[DFT-PBEsol] Ba6SrBi3F8(101) surface (P4/mmm): WF = 2.12 eV
[strained cells' stresses (r2SCAN)] In4S3 (Pnnm), temperature: 600, bands: hse06, carriers: holes, doping: 19: longitudinal modulus used as AMSET input = 53 GPa
[DFT-r2SCAN] NbMoGeSi3 (P4mm): net spin moment = 0.00 Bohr magnetons per atom
[r2SCAN+rVV10] NaYTiNbO6 (P21) (remark: the magnetic order is undecided): net spin moment = 0.10 Bohr magnetons per atom
[DFT-r2SCAN] Pt2B (Pnnm): bulk elastic modulus = 241 GPa
[r2SCAN+rVV10] PH4Br(110) surface (P4/nmm): surface formation energy = 0.40 J/m²
[r2SCAN+rVV10] PbSn2S5 (Pnma): maximum eigenvalue of the hole effective-mass tensor = 9.90 m_e, DOS effective mass md* for holes = 1.12 m_e, vertical energy spacing from the valence band edge to the next band below = 0.02 eV, minimum splitting between the top two valence bands near the VBM = 0.00 eV, energy separation between the VBM and the opposite-spin valence band edge = 0.00 eV
[r2SCAN+U] CuMg5O6 (C2): volume = 9.4 Å³ per atom
[r2SCAN+rVV10] LaAcO2Te (P3m1): bulk elastic modulus = 85 GPa
[r2SCAN+rVV10] Cs4Te3S3(110) surface (P21): surface formation energy = 0.27 J/m²
[r2SCAN+rVV10] Hg2SiSe4 (I41/a): crystal density = 5.81 g cm⁻³, decomposition energy ΔEd (compound minus competing phases) = 84 meV per atom, E_coh = 2.73 eV per atom
[DFT-PBEsol] TaCu3 (P4/mmm): modulus of rigidity (G) = 53 GPa, modulus of elasticity in tension = 143 GPa
[DFT-r2SCAN] BaMgMn2O6 (P-31m), (0001) surface: ionisation energy = 2.57 eV
[r2SCAN+rVV10] Ag2In2TeS3 (C2): ΔEf = -0.48 eV per atom
[r2SCAN+rVV10] CF4(310) surface (I-43m): ionisation energy = 10.83 eV
[DFT-PBEsol] Ta4O(100) surface (C2/m): WF = 4.13 eV
[DFT-r2SCAN] ScMn4Co8Ga3 (Pm-3m): crystal density = 8.19 g cm⁻³, decomposition energy ΔEd (compound minus competing phases) = 87 meV per atom, E_coh = 4.14 eV per atom, N(EF) = 0.92 per eV per atom
[DFT-r2SCAN] Si3N4 (P-43m): net spin moment = 0.00 Bohr magnetons per atom
[Boltzmann equation in the hybrid HSE06] Sr2Mn2OSe2F2 (I4/mmm) (remark: without scattering by spins): ratio of the largest to the smallest principal lattice thermal conductivity at room temperature calculated with the HSE06 hybrid functional = 2, HSE06 lattice thermal conductivity along the least conductive direction at room temperature = 1.02 W/(m·K), orientationally averaged κph at room temperature from the BTE with HSE06 force constants = 1.69 W/(m·K)
[r2SCAN+rVV10] BiTaS2 (P63/mmc): net spin moment = 0.00 Bohr magnetons per atom
[Boltzmann equation in r2SCAN] BeV4Se7S (R3m), temperature: 300 (remark: without scattering by spins): average κL (r2SCAN, 300 K) = 9.9 W/(m·K), smallest eigenvalue of the κL tensor at room temperature (r2SCAN-BTE) = 9.82 W/(m·K), κL anisotropy (max/min) at room temperature from the r²SCAN phonon BTE = 1.02
[strained cells' levels (r2SCAN, without spin-orbit coupling)] BeGeAs2 (I-42d): conduction-band deformation potential = 1.3 eV
[DFT-r2SCAN] SiC (Cmc21): modulus of rigidity (G) = 190 GPa, modulus of elasticity in tension = 443 GPa; vs experiment: SiC (phase not stated): shear modulus = 168 GPa (298 K), Young's modulus = 430 GPa
[DFT-PBEsol] Ca3CdO (Pm-3m): crystal density = 3.67 g cm⁻³, decomposition energy ΔEd (compound minus competing phases) = 24 meV per atom, N(EF) = 0.58 per eV per atom